[r²SCAN+rVV10] CsBaTa₃Ru₈In₂Sn₅ (Pmm2) (remark: the magnetic order is undecided): largest atomic moment = 0.07 μB, magnetisation = 0.00 T, size of the spin polarisation at Fermi level = 5 %
[r2SCAN] CeCoGa (Pnma): largest atomic moment = 1.11 μB, magnetisation = 0.00 T, size of the spin polarisation at Fermi level = 0.00 %